| Crystal | Space group | Case | Method | Remark | ω_max(Γ) [cm-1] |
|---|---|---|---|---|---|
| Ca₂O₇V₂ | #12 | - | r2SCAN | without LO-TO splitting | 935 |
| Co₂SnZn | #225 | +1.6% equibiaxial strain in (110) | PET-OMat-S (machine-learned potential) | without LO-TO splitting | 219 |
| Ca₄CdSe₆Sr | #12 | - | PBEsol | without LO-TO splitting | 232 |
| AsCa₂MgP | #36 | - | r2SCAN | without LO-TO splitting | 351 |
| Al₂La₆O | #225 | - | r2SCAN | without LO-TO splitting | 272 |
| Ga₅N₃PSb | #160 | - | PBEsol | without LO-TO splitting | 686 |
| AlO₃Sc | #11 | - | r2SCAN | without LO-TO splitting | 812 |
| PbTa₂ | #139 | - | MACE-MPA-0 (machine-learned potential) | without LO-TO splitting | 133 |